DFT results

We ran DFT-r2SCAN on cubic SnPdS (space group P2_13, cubic) and found that its compression modulus is 104 GPa. When monoclinic BaMnPO4F2 (space group P2_1/c, monoclinic) is calculated with r²SCAN+U, the compression modulus is 76 GPa. When rocksalt BaS is calculated with r²SCAN+rVV10, the compression modulus is 47 GPa. Experiment gives BaS (Fm-3m) a bulk modulus of 55.1 GPa (diamond-anvil powder XRD). When Lu2FeGa8 (space group P4/mmm) is calculated with DFT-r2SCAN, the compression modulus is 83 GPa.